LDA predicts that InGaAl8N10 [P4/m] has a volume per atom of 8.7 Å³ per atom.
PET-OMat-S (machine-learned potential) gives CoGe2Ti [P4/nmm] (remark: without LO-TO splitting) a highest phonon wavenumber at q = 0 (without LO–TO splitting) of 305 cm^-1.
GAM gives a sulfur-for-oxygen substitution (1-fold site) in Bi2O5Ti [Cmc21] (substituted fraction x = 1/20) (remark: doubtful: it includes the strain energy of another functional's geometry) a substitutional energy of 2.53 eV.
r²SCAN+D3(BJ) predicts that Mg2ScZn [I4/mmm] has an electronic density of states near the Fermi level (within about 0.2 eV) of 0.418 states/eV per atom.